Calculated properties

an O vacancy holding one H in amorphous In-Ga-Sn oxide (In:Ga:Sn = 4:1:1), charge 0, with H bonded to Sn at 1.82 Å, In at 1.95 Å, and 2.75 Å from the nearest O by r²SCAN (remark: a learned potential made the glass) -> Bader net charge on hydrogen -0.47 e
tantalum nitride Ta₅N₆ (P6₃/mcm, #193), H trapped at a vacancy of Ta, the lowest of the inequivalent Ta sites, H next to 1 N by r²SCAN (remark: the real crystal is probably full of vacancies, unlike this ideal one) -> partial charge on hydrogen from Bader analysis 0.47 e, Bader atomic volume of hydrogen 2.2 Å3
GaN (P63mc), cleavage through a sheet of interstitial H in the (10-10) plane, wurtzite structure, 3.02 H per nm² or 1 per 2 primitive cells of the plane, neutral cell, cut between atomic planes 1.84 Å apart, with Ga and N outermost on both sides, with H in the crystal before cleaving by r²SCAN -> partial charge on hydrogen from Bader analysis 0.22 e, shortest hydrogen-nitrogen distance 1.061 Å, atomic magnetic moment of hydrogen 0.02 μB, sheet-normal dilatation 0.23 Å
Rh (Fm-3m, #225), cleavage through a sheet of interstitial H in the (111) plane, 5.33 H per nm² or 1 per 3 primitive cells of the plane, neutral cell, cut between atomic planes 2.19 Å apart, with H in the crystal before cleaving by r²SCAN (remark: r2SCAN probably overstates the clean faces' magnetism) -> partial charge on hydrogen from Bader analysis -0.08 e, shortest hydrogen-rhodium distance 1.94 Å, sheet-normal dilatation 0.07 Å
RuAl intermetallic (Pm-3m, #221), point defect Hᵢ, CsCl type structure, 108-site supercell by r²SCAN -> partial charge on hydrogen from Bader analysis -0.52 e, shortest hydrogen-ruthenium distance 1.67 Å, coordination number of H 4, V_rel 3.1 Å3, minimum elastic dipole eigenvalue P_min 3.9 eV, intermediate principal component of the force-dipole tensor 4.2 eV